PBEsol gives a film, in (001) orientation, of ordered Mg0.2Cd0.8O (about 9 Å thick, with Hg for the outermost Cd) an electronic density of states near the Fermi level (within about 0.2 eV) of 0.243 states/eV per atom.